DFT results

PET-OMAD-S (machine-learned potential) predicts that Y5RhPd4 (space group P4/mmm) has an E_f of -0.86 eV atom⁻¹.
vdW-DF-cx gives tetragonal Ba5Ca (space group P4/mmm) (remark: doubtful: it includes the strain energy of another functional's geometry) an E_f of 0.11 eV atom⁻¹.
PBEsol gives hexagonal MgZr6Bi2 (space group P-62m) an E_f of -0.19 eV atom⁻¹.
MACE-MPA-0 (machine-learned potential) predicts that orthorhombic TaTiW4Re8 (space group Amm2) has an E_f of 0.02 eV atom⁻¹.